Computed values

compound & space group & case & functional & remark & result \\
\hline
InSc2AlN4 & P-4m2 & -0.75% biaxial strain in the (001) plane & r2SCAN0 & - & calculated VBM–CBM gap 3.92 eV \\
ferrous iodide (FeI$_{2}$) & - & 2D slab & r²SCAN & - & WF 5.08 eV \\
Cu$_{2}$La & No. 191 & - & PBEsol & - & N(E) within ~0.2 eV of E$_{F}$ 0.597 states/eV per atom; ⟨v$_{F}$⟩ 5.509 10⁵ m/s; direction-averaged Drude plasma frequency 5.269 eV; in-plane Drude plasma frequency 5.678 eV; c-axis unscreened plasma energy 4.338 eV; ρ$_{0λ}$ averaged over transport directions 11.00 10⁻¹⁶ Ω m² \\
SrMgHfTiO6 & Pmmm & - & PBE & without LO-TO splitting & maximum zone-center phonon frequency (no LO-TO splitting) 839 cm^-1 \\
SnCrNb & No. 46 & - & PBE & - & volume 17.9 Å³/atom \\
GeSi2 & P3m1 & -1% uniaxial strain along [0001] & Tersoff (force field) & - & strain energy E$_{s}$ 1.083 meV/atom; uniaxial stress (tension positive) -1.665 GPa \\
Al$_{2}$GaIn$_{2}$Sb$_{5}$ & No. 8 & - & SCAN & doubtful: it includes the strain energy of another functional's geometry & ΔE$_{f}$ -0.18 eV per atom \\
LaK$_{3}$I$_{6}$ & No. 225 & - & PBEsol & doubtful & m$_{h}$* (harmonic average over directions) 1.328 m0 \\
SnTiPb$_{2}$O$_{6}$ & No. 25 & +0.75% (100) biaxial strain & MACE-MPA-0 (machine-learned potential) & - & strain energy E$_{s}$ 0.782 meV/atom; average in-plane stress (tensile positive) 1.203 GPa \\
SbBP2 & P3m1 & on the lattice of AlBP2 & PBEsol & - & N(E) within ~0.2 eV of E$_{F}$ 0.515 states/eV per atom \\
SnFe$_{5}$Er & No. 62 & - & PBE & - & ΔE$_{f}$ -0.11 eV per atom \\
PdPt$_{3}$GeSi$_{3}$ & No. 6 & +1.5% (010) biaxial strain & PET-OMAD-S (machine-learned potential) & - & strain energy E$_{s}$ 3.258 meV/atom; average in-plane stress (tensile positive) 2.297 GPa \\
CsCl-type rhodium aluminide & - & - & PBEsol+SOC & doubtful & N(E) within ~0.2 eV of E$_{F}$ 0.276 states/eV per atom; ⟨v$_{F}$⟩ 4.828 10⁵ m/s \\
Ga$_{2}$BeO$_{4}$ & No. 11 & +3.6% (001) biaxial strain & r²SCAN & - & volume 11.6 Å³/atom \\
rhombohedral elemental bismuth & No. 166 & - & optB88-vdW & doubtful: the k-mesh, or the interpolation on it, may be too coarse & N(E) within ~0.4 eV of E$_{F}$ 0.191 states/eV per atom \\
NiTiSi$_{4}$ & No. 22 & - & SevenNet-l3i5 (machine-learned potential) & doubtful: it relaxed to a cell whose proportions differ from the given one's by over 8% & bulk modulus 133 GPa \\
Mo$_{4}$S$_{5}$Se$_{3}$ & No. 8 & -3.6% (100) biaxial strain & PET-MAD-S 1.6+D3(BJ) (machine-learned potential) & - & strain energy E$_{s}$ 40.44 meV/atom; average in-plane stress (tensile positive) -9.809 GPa \\
PdCoTe2Se2 & P2/m & - & PET-OMat-S (machine-learned potential) & - & Voigt–Reuss–Hill shear modulus 16.14 GPa; Hill-averaged Young's modulus 43.13 GPa \\
Sc$_{5}$YN$_{6}$ & No. 47 & - & r²SCAN & - & volume 12.0 Å³/atom \\
GaScBN3 & P3m1 & - & LDA & - & calculated smallest valence-to-conduction band gap at the same k-point 2.608 eV \\
dihydrogen monoxide (H$_{2}$O) & No. 102 & +1.2% axial strain in the [001] direction & r2SCAN+D3(BJ) & - & electron effective mass 0.45 m0 \\
CuAgCl$_{2}$ & No. 156 & 6 GPa & PET-OMAD-S (machine-learned potential) & - & volume 18.5 Å³/atom \\
NbAl$_{4}$C$_{4}$ & No. 164 & - & rev-vdW-DF2 & doubtful: it includes the strain energy of another functional's geometry & ΔE$_{f}$ -0.24 eV per atom \\
Tl$_{3}$SbTe$_{3}$ & No. 160 & - & MACE-MPA-0 (machine-learned potential) & doubtful: it relaxed to a cell whose proportions differ from the given one's by over 8% & single-crystal elastic constant C44 4.90 GPa; Poisson's ratio (Voigt–Reuss–Hill average) 0.340; speed of sound (longitudinal, polycrystalline) 1.683 km/s; polycrystalline transverse sound velocity 0.828 km/s; elastic-constant Debye temperature T$_{D}$ 81.96 K \\